## ZnIn2VO6 (space group P1), neutral vanadium-on-indium antisite (site 1 of 2), 30-atom supercell
HSE06 results
calculated energy separation between the highest filled and lowest empty states: 2.344 eV
net spin magnetic moment per cell: 5 μ_B
highest spin moment of any atom: 1.656 μ_B

## HfZr4C5 (space group C2/m), neutral O_{i} center, 30-atom supercell
r2SCAN results
largest host-atom relaxation distance: 0.188 Å

## MgGa (space group Cmcm), In_{Mg} center, 1 out of 12
vdW-DF-cx results
electronic DOS in a window of about ±0.4 eV centered on the Fermi energy: 0.278 states/eV per atom

## CaAg2 (space group Imma)
HSE06 results
electronic DOS in a window of about ±0.4 eV centered on the Fermi energy: 0.357 states/eV per atom

## Mg2Rh (space group I4/mmm), (110) face, film thickness 4.5 Å
WC results
remark: doubtful: it includes the strain energy of another functional's geometry
surface energy: 1.38 J m-2

## Sb3Se4 (space group R-3m), 2D sheet, 1-layer
MS0 results
electronic DOS in a window of about ±0.2 eV centered on the Fermi energy: 0.371 states/eV per atom

## La3Ru2Cu4 (space group C2/m)
PET-MAD-S 1.6 (machine-learned potential) results
atomic volume: 20.7 Å3/atom

## VTaO4 (space group C2/m), neutral v_{Ta} center, 36-atom supercell
HSE06 results
calculated energy separation between the highest filled and lowest empty states: 1.006 eV
net spin magnetic moment per cell: 7 μ_B
highest spin moment of any atom: 1.556 μ_B

## Cs2Fe2TeI7 (space group P1), dopant pair: middle
PBEsol results
remark: not the ground state
lattice parameter along the a axis: 7.173 Å
b lattice parameter: 8.133 Å
c-axis lattice parameter: 18.17 Å
closest separation of the Te atom pair: 2.773 Å

## AuNiBi2 (space group P-3m1), (10-10) face, film thickness 15.0 Å
r²SCAN+rVV10 results
calculated Eg: 0.00 eV

## K2LiGaP2 (space group Ibam)
HSE06 results
remark: doubtful
hole effective mass mh* harmonically averaged over directions: 0.812 m_e

## CsRbLi2Cd2Te4 (space group C222)
r2SCAN results
hole effective mass mh* harmonically averaged over directions: 0.591 m_e
G_Hill: 11.25 GPa
Young's modulus (Voigt–Reuss–Hill average): 28.36 GPa
formation energy referenced to the I-4m2 phases of CsLiCdTe2 and RbLiCdTe2: 1.656 meV/atom
ν_VRH: 0.261
aggregate compressional wave velocity VP: 2.697 km s⁻¹

## Sn2HfF8, neutral V_{F} center (site 3 of 3) in a sheet, 33-atom supercell
vdW-DF-C09 results
net spin magnetic moment per cell: 1 μ_B
highest spin moment of any atom: 0.607 μ_B

## SrCaHgP2 (space group Cmc2_1), (100) face, film thickness 8.5 Å
r²SCAN+D4 results
surface energy: 1.07 J m-2

## Ba4Ir2CuAu (space group Pm)
optPBE-vdW results
electronic DOS in a window of about ±0.4 eV centered on the Fermi energy: 0.703 states/eV per atom

## MgAgCuIn (space group F-43m), (110) face, film thickness 4.6 Å
r2SCAN results
⟨dNN⟩: 2.748 Å
film thickness (nucleus to nucleus): 2.492 Å
separation of the closest pair of atoms: 2.698 Å